- Li4FeTeO6 (C2): r²SCAN+U d_NN(Te–O) 1.93 Å, d_NN(Fe–O) 2.09 Å, d_NN(Li–O) 2.09 Å
- C5H9GdN2O8 (C222_1): r²SCAN+rVV10 d_NN(N–H) 1.02 Å, d_NN(H–C) 1.09 Å, d_NN(C–O) 1.25 Å, d_NN(Gd–O) 2.31 Å
- Fe3Cr2Ti(PO4)6 (P1): r²SCAN+U d_NN(P–O) 1.50 Å, d_NN(Ti–O) 1.87 Å, d_NN(Fe–O) 1.91 Å, d_NN(Cr–O) 2.03 Å
- SrLa4Pt4 (I4/m): r2SCAN d_NN(La–Pt) 2.92 Å, d_NN(Sr–Pt) 3.16 Å
- HoCo3B2 (P6/mmm): r2SCAN d_NN(Co–B) 2.06 Å, d_NN(Ho–B) 2.89 Å
- Sc4Co3In16 (P4/mmm): r2SCAN d_NN(Co–In) 2.46 Å, In–In nearest-neighbor distance 2.87 Å, d_NN(Sc–In) 3.13 Å
- PdGaAl (I4mm): r2SCAN d_NN(Ga–Al) 2.61 Å, d_NN(Pd–Ga) 2.68 Å
- Ca3NpPu2N6 (C2/m): r2SCAN d_NN(Np–N) 2.25 Å, d_NN(Pu–N) 2.37 Å, d_NN(Ca–N) 2.55 Å
- Li2CaGeBr6 (C2/c): r²SCAN+rVV10 d_NN(Li–Br) 2.49 Å, d_NN(Ge–Br) 2.60 Å, d_NN(Ca–Br) 2.85 Å
- YAg6Al6 (Immm): r2SCAN d_NN(Ag–Al) 2.67 Å, Al–Al nearest-neighbor distance 2.68 Å, d_NN(Y–Ag) 3.06 Å
- C10H12CdCl2CuN4O7 (P-1): r²SCAN+rVV10 d_NN(Cd–O) 2.26 Å, d_NN(Cd–Cl) 2.55 Å
- C10H12Cl2N2 (P2_1/c): r²SCAN+rVV10 d_NN(H–N) 1.03 Å, d_NN(C–H) 1.08 Å, C–C nearest-neighbor distance 1.37 Å, d_NN(H–Cl) 2.05 Å
- CaMnFeF6 (P4_2nm): r²SCAN+U d_NN(Fe–F) 2.04 Å, d_NN(Mn–F) 2.09 Å, d_NN(Ca–F) 2.21 Å
- Co5Ir2 (C2/m): r2SCAN d_NN(Co–Ir) 2.56 Å
- YAg7F12 (P-1): r2SCAN d_NN(Ag–F) 2.08 Å, d_NN(Y–F) 2.16 Å
- Am2Nb2O7 (Cmc2_1): r2SCAN d_NN(Nb–O) 1.92 Å, d_NN(Am–O) 2.39 Å
- CuAl (P6/mmm): r2SCAN d_NN(Cu–Al) 2.49 Å, Cu–Cu nearest-neighbor distance 2.49 Å
- Sc11Nb3O24 (P1): r2SCAN d_NN(Nb–O) 1.90 Å, d_NN(Sc–O) 2.01 Å
- Zr2IrPd (P2_1/m): r2SCAN d_NN(Zr–Ir) 2.74 Å, d_NN(Zr–Pd) 2.78 Å
- C6H12N5NaO5 (P-1): r²SCAN+rVV10 d_NN(Na–O) 2.35 Å
- Ba2MgSbO6 (Fm-3m): r2SCAN d_NN(Sb–O) 1.99 Å, d_NN(Mg–O) 2.11 Å, d_NN(Ba–O) 2.90 Å
- Hf4SbAs2P (P-6m2): r2SCAN d_NN(Hf–As) 2.64 Å, d_NN(Hf–P) 2.72 Å, d_NN(Hf–Sb) 2.91 Å
- CuMn2CrO6 (P1): r²SCAN+U d_NN(Mn–O) 1.88 Å, d_NN(Cu–O) 1.93 Å, d_NN(Cr–O) 1.94 Å
- YInTeO6 (P-31c): r2SCAN d_NN(Te–O) 1.93 Å, d_NN(In–O) 2.16 Å, d_NN(Y–O) 2.30 Å